Calculated properties

Calculations on a (11-20) slab of NaCrSe2 (space group R-3m) (film 7.4 angstroms in thickness) with DFT (LDA) yield a maximum local spin moment of 3.430 μB. With DFT (r2SCAN), we obtain for a neutral Ge vacancy (VGe) (next to 3 Si and 1 Sn) in Sn2GeSi (space group P3m1) (simulation box of 32 atoms) a DOS within ~0.4 eV of EF of 0.198 states/eV per atom.